First-principles data

Crystal & System & Theory & Remark & Minimum removal energy over the sites sampled, any ligands coming from the surface [eV] \\
\hline
Si(100)-(2×1), with one H on each dimer atom, after replacing 3.4 H per nm² by Br & removal of one surface atom as SiBr2(g), 1.18 nm² cell & rev-vdW-DF2//r2SCAN+rVV10 & not checked against measurements; an upper bound & 5.43 \\